Computed values

monoclinic HfO2 (P21/c), Rh_i defect, total magnetic moment 1 μB for q = +2 and 0 μB for q = +1 | DD-r2SCAN (remark: such barriers missed their lab check, and real ones can be far lower) | classical electron trapping barrier from configuration-coordinate potential energy curves, defect charge +2 before capture 1.87 eV | Marcus-theory energy barrier to electron capture, initial charge +2 2.12 eV